Al2 Ba1 I8 (space group P-4n2); r²SCAN; cell volume per atom: 53.5 Å^3/atom
Ag11Mg11Fe3AlO3F39 (space group P3); HSE; theoretical VBM–CBM gap: 3.23 eV
CoBr2 (space group Pnnm), (210) surface; r2SCAN+rVV10; surface formation energy: 0.27 J m-2
wurtzite-stannite Cu2MgSiS4; r²SCAN; magnetization M: 0.00 μB per atom